First-principles data

r2SCAN+SOC run on Ta2Pt3 [I4/mmm] finished: D(E) averaged from about 0.2 eV below to about 0.2 eV above E_F = 0.523 states/eV per atom
DFT (PBEsol) run on magnesium platinum silicide (MgPtSi) [F4̄3m] finished: D(E) averaged from about 0.2 eV below to about 0.2 eV above E_F = 0.442 states/eV per atom, Fermi-surface average of v_F = 8.877 10⁵ m/s, VRH shear modulus G = 31.10 GPa, aggregate Young's modulus Y (VRH) = 86.00 GPa, elastic constant C11 = 165.1 GPa, elastic constant C12 = 100.2 GPa
HSEsol+SOC run on Rh₃CuAl₂ intermetallic [P4/mmm] finished: D(E) averaged from about 0.2 eV below to about 0.2 eV above E_F = 0.307 states/eV per atom
LAK run on VMnGa intermetallic [I4mm], uniaxial ε_[001] = +1.5%, ε_⊥ = 0 finished: D(E) averaged from about 0.2 eV below to about 0.2 eV above E_F = 0.927 states/eV per atom, Fermi-surface average of v_F = 2.539 10⁵ m/s, strain-induced change in total energy = 2.146 meV atom⁻¹, uniaxial stress (+ tensile, − compressive) = 3.739 GPa
DFT (PBEsol) run on SrMgAg2Si2 [P-3m1] finished: D(E) averaged from about 0.2 eV below to about 0.2 eV above E_F = 0.393 states/eV per atom, VRH shear modulus G = 37.08 GPa, aggregate Young's modulus Y (VRH) = 94.26 GPa, elastic constant C11 = 152.1 GPa, elastic constant C12 = 54.42 GPa, elastic constant C13 = 35.60 GPa
DFT (PBEsol) run on vanadium chromium boride (VCrB₂) [Amm2] finished: D(E) averaged from about 0.2 eV below to about 0.2 eV above E_F = 0.547 states/eV per atom, Fermi-surface average of v_F = 3.525 10⁵ m/s
SCAN+rVV10 run on tantalum vanadium carbide (TaVC) [Cm] finished: D(E) averaged from about 0.2 eV below to about 0.2 eV above E_F = 0.418 states/eV per atom
optB86b-vdW run on Ta₄NbW intermetallic [C2/m], (010)-plane biaxial strain: +1.6% finished: D(E) averaged from about 0.2 eV below to about 0.2 eV above E_F = 1.196 states/eV per atom
r2SCAN+SOC run on C₃NV₆ [R3], in the Ta₆C₃N lattice finished: D(E) averaged from about 0.2 eV below to about 0.2 eV above E_F = 0.831 states/eV per atom
DFT (r2SCAN) run on Re₅Ga intermetallic [Cmmm], in the Mn₅Ga lattice finished: D(E) averaged from about 0.2 eV below to about 0.2 eV above E_F = 0.548 states/eV per atom
DFT (r2SCAN) run on titanium tantalum cobalt germanide (TiTaCo₂Ge₂) [P4mm] finished: D(E) averaged from about 0.2 eV below to about 0.2 eV above E_F = 0.500 states/eV per atom
BEEF-vdW run on MgHfPd intermetallic [P4/nmm] finished: D(E) averaged from about 0.2 eV below to about 0.2 eV above E_F = 0.564 states/eV per atom